{"formula": "Au2NiSc3", "sg": "P4/mmm", "xc": "SCAN", "DOS near EF (about ±0.2 eV) [states/eV per atom]": 0.606}
{"formula": "Ti4PdAg3", "sg": "P4/mmm", "case": "on the lattice of Sc4PdAg3", "xc": "DFT (LDA)", "DOS near EF (about ±0.2 eV) [states/eV per atom]": 1.595, "spin polarization near the Fermi level [%]": 2.33, "largest local magnetic moment (spin contribution) [μ_B]": 0.643}
{"formula": "CdMg3Zn", "sg": "Imm2", "case": "external pressure of 0.5 GPa", "xc": "DFT (LDA)", "DOS near EF (about ±0.2 eV) [states/eV per atom]": 0.311}
{"formula": "PdPt2S4SeTe", "sg": "P1", "xc": "rev-vdW-DF2", "DOS near EF (about ±0.2 eV) [states/eV per atom]": 0.255}